DFT results

| Crystal | System | Functional | Remark | Log10 of the binding constant at 25 °C |
|---|---|---|---|---|
| the aqueous equilibrium [Cu(C3H4N2)(H2O)4]²⁺ + C3H4N2 ⇌ [Cu(C3H4N2)2(H2O)4]²⁺ | ligand, in any protonation state: imidazole | PBE0-D3(BJ)/SMD//B3LYP-D4 with no outer waters | the same calculation in ωB97M-V/SMD missed its lab check; the method's mean absolute error on like measurements is 8.8 log units | 5.5 |